HfPtCuIn (space group F$\bar{4}$3m, No. 216), neutral O$_{\mathrm{i}}$, 32-atom cell, from the pure elements by HSE06 (remark: doubtful: it includes the strain energy of another functional's geometry) → defect formation energy -1.02 eV
Hf4Zr2VSb2 (space group Amm2) by MACE-MPA-0 (machine-learned potential) → bulk modulus 105 GPa
K2N2O5 (space group P1), neutral K vacancy (6-fold site), 54-atom cell, from the pure elements by HSE06 (remark: doubtful: it includes the strain energy of another functional's geometry) → defect formation energy 4.70 eV
TlNiGaF$_{6}$ (space group P312, No. 149) by r2SCAN → mean electron mass 3.91 m_e